DFT results

non-crystalline SiO2 with 4.1 surface OH groups per square nanometer, tricarbonyl(2,3-dimethylbutadiene)ruthenium adsorbed on a full inhibitor layer of acetic acid (bound by AcOH + OH* → C2H3O2* + H2O; 3.4 per nm²), less one molecule per cell,, 1.45 nm² supercell; r2SCAN+rVV10 (remark: one patch of a glass that a learned potential made; the slab has a lower form); minimum interatomic distance between O of the adsorbed molecule and H of the substrate surface 2.44 Å; precursor Ru height relative to the top of the undisturbed layer (highest heavy atom) 0.7 Å; net Bader charge on the adsorbed molecule 0.01 e
a-Si3N4 with 4.3 NH2/nm² and 4.3 NH/nm², MoO2Cl2 adsorbed on a full inhibitor layer of butylamine (bound by BuNH2 → C4H11N*; 1.7 per nm²), less one molecule per cell,, 1.16 nm² supercell; r2SCAN+rVV10 (remark: one patch of a glass that a learned potential made; the slab has a lower form); minimum interatomic distance between O of the adsorbed molecule and H of the substrate surface 1.81 Å; minimum interatomic distance between Mo of the adsorbed molecule and N of the substrate surface 2.25 Å; precursor Mo height relative to the top of the undisturbed layer (highest heavy atom) -1.4 Å; net Bader charge on the adsorbed molecule -0.27 e